With DFT-HSE06, we obtain for a (V_N + 2H) defect near the interface of Si3N4 on the polar surfaces of GaN (a-Si3N4/GaN(0001) Ga-face, interface 1, 1.5 Å into the a-Si3N4) (remark: one site in one model; shallow levels aren't counted; the passivant doesn't stay bonded at the defect; the defect moves or rebonds away from this site) a stable charge with the Fermi level at the VBM of GaN of 3 e and a stable charge with the Fermi level at the CBM of GaN of -1 e.